Calculated properties

At the LDA on PBEsol geometries level, randomly placed Rh atoms on W sites in wolfram (W) [Im3̄m] (12.0 defects per 100 lattice sites) shows a DOS at EF of 0.70 states/(eV atom).
At the RPBE on rescaled r²SCAN geometries level, a free-standing 1.13 nm thick (11-20) film of molybdenum monophosphide (MoP) [P6̄m2] (slab of 7 atomic layers, ordered N adlayer (5.6 atoms/nm²) on the top surface) (remark: functionals differ widely on its moments) shows a density of states at the Fermi energy per conductor atom of 0.690 states/(eV atom).
At the LDA on PBEsol geometries level, randomly placed V atoms on Al sites in ruthenium monoaluminide (RuAl) [Pm3̄m] (2.8 defects per 100 lattice sites, i.e. 6% of the Al sublattice) shows a DOS at EF of 0.76 states/(eV atom).
According to r2SCAN, a free-standing 1.3 nm thick (110) film of scandium trialuminide (Al₃Sc) [Pm3̄m] (ordered array of 4.2 oxygen adatoms per nm² on the upper face of 9 atomic layers ending in aluminum on both sides) has a density of states at the Fermi energy per conductor atom of 0.417 states/(eV atom).
According to r2SCAN, a free-standing 3.06 nm thick (11-20) film of tungsten monocarbide (WC) [P6̄m2] (21-layer slab) (remark: magnetic here, unlike the bulk, perhaps spuriously; functionals differ widely on its moments) has a DOS at EF of 0.165 states/(eV atom).
At the r2SCAN level, a free-standing 4.28 nm thick (010) film of titanium disilicide (TiSi₂) [Cmcm] (31 atomic layers thick, Si surface and Ti subsurface layers on each side, 1.99 Å apart before relaxation) shows a DOS at EF of 0.311 states/(eV atom).
According to PBEsol, randomly placed interstitial B atoms in cobalt metal (Co) [P6₃/mmc] (concentration of 12.0 per 100 lattice sites, magnetic moments initialized parallel) (remark: from only two cells; many defects may have changed form on relaxing; a cell changed shape, which a film might not allow) has a DOS at EF of 0.93 states/(eV atom).
According to r²SCAN on PBEsol geometries, randomly placed Hf atoms on Ir sites in iridium (Ir) [Fm3̄m] (2.9 defects per 100 lattice sites) has a DOS at EF of 0.83 states/(eV atom).
At the PBEsol level, randomly placed Cu atoms on Ni sites in NiSi [Pnma] (12.0 per 100 lattice sites, or 24% of the Ni sites) (remark: a cell changed shape, which a film might not allow) shows a DOS at EF of 0.34 states/(eV atom).
According to LDA on PBEsol geometries, randomly placed Zn atoms on Al sites in CuAl2 [I4/mcm] (6.2 per 100 lattice sites, or 9% of the Al sites) has a DOS at EF of 0.36 states/(eV atom).
According to PBEsol + non-self-consistent spin-orbit coupling on rescaled r²SCAN geometries, a free-standing 0.29 nm thick (110) film of Ta2Si [I4/mcm] (3 atomic layers, both faces Ta-terminated and cut 0.75 Å above the next Si layer) (remark: the relaxation wasn't fully converged; functionals differ widely on its moments) has a DOS at EF of 1.20 states/(eV atom).
According to PBEsol on rescaled r²SCAN geometries, a free-standing 2.33 nm thick (110) film of Os-Al compound OsAl [Pm3̄m] (11-layer slab) has a DOS at EF of 0.768 states/(eV atom).
At the PBEsol level, randomly placed Ga atoms on Al sites in nickel monoaluminide (NiAl) [Pm3̄m] (25.0 defects per 100 lattice sites, i.e. 50% of the Al sublattice) shows a DOS at EF of 0.39 states/(eV atom).
At the r2SCAN level, a free-standing 1.42 nm thick (100) film of Mo-Al compound Mo₃Al [Pm3̄n] (11 atomic planes, Al/Mo termination top and bottom) shows a DOS at EF of 0.525 states/(eV atom).
At the RPBE on rescaled r²SCAN geometries level, a free-standing 1.14 nm thick (110) film of tungsten silicide (WSi₂) [I4/mmm] (slab of 5 atomic layers, ordered O adlayer (5.6 atoms/nm²) on the top surface) shows a density of states at the Fermi energy per conductor atom of 0.533 states/(eV atom).
At the LDA on PBEsol geometries level, randomly placed Cu atoms on Ta sites in tantalum(IV) carbide (TaC) [Fm3̄m] (2.9 defects per 100 lattice sites, i.e. 6% of the Ta sublattice) shows a DOS at EF of 0.29 states/(eV atom).
According to r2SCAN, a free-standing 0.77 nm diameter [10-10] nanowire of rhenium (Re) [P6₃/mmc] (15 atoms per unit cell) has a DOS at EF of 0.828 states/(eV atom).
According to LDA on PBEsol geometries, randomly placed Co atoms on Si sites in cobalt disilicide (CoSi₂) [Fm3̄m] (9% of Si sites or 5.8 defects per 100 total sites, initial magnetic moments parallel) has a DOS at EF of 0.48 states/(eV atom).
According to LDA on PBEsol geometries, randomly placed Cl atoms on Si sites in Ni2Si [Pnma] (6.2 per 100 lattice sites, or 19% of the Si sites) (remark: many defects may have changed form on relaxing) has a DOS at EF of 0.49 states/(eV atom).
At the r2SCAN level, a free-standing 2.08 nm thick (0001) film of Pt-Al compound Pt₂Al₃ [P3̄m1] (20 atomic layers thick, Al surface and Pt subsurface layers on each side, 0.97 Å apart before relaxation) shows a DOS at EF of 0.166 states/(eV atom).
According to PBEsol on rescaled r²SCAN geometries, a free-standing 0.71 nm thick (111) film of gold (Au) [Fm3̄m] (slab of 3 atomic layers, ordered Cl adlayer (6.8 atoms/nm²) on the top surface) has a density of states at the Fermi energy per conductor atom of 0.463 states/(eV atom).
At the PBEsol level, a-Ru₃₀Ta₄₅C₂₅ (quenched from the melt) (remark: a learned potential made the glass) shows a DOS at EF of 0.56 states/(eV atom).
At the RPBE on rescaled r²SCAN geometries level, a free-standing 0.56 nm diameter [10-10] nanowire of Al-Ir compound Al₃Ir [P6₃/mmc] (Al₉Ir₃ per period, 12 atoms in total) (remark: partly reconstructed from the ideal cut) shows an electronic DOS per atom at the Fermi energy (smearing applied, Fermi energy in the bandgap) of 0.237 states/(eV atom).
At the PBEsol + non-self-consistent spin-orbit coupling on rescaled r²SCAN geometries level, a free-standing 1.05 nm diameter [100] nanowire of Al3Hf [I4/mmm] (D022 structure, 20 atoms per repeat, as Al15Hf5) (remark: partly reconstructed from the ideal cut) shows a DOS at EF of 0.594 states/(eV atom).